Computed values

crystal & system & theory & remark & result \\
\hline
C2H2 adsorbed on bare Cu(111) & coverage 1.14 per nm², intact & vdW-DF2 & - & shortest bond from adsorbate C to surface Cu 2.08 Å \\
Sr (single atom) / pristine free-standing graphene & adsorbed state, relaxed & r²SCAN+rVV10 & this method missed its lab check & distance from the sheet's mid-plane 2.48 Å \\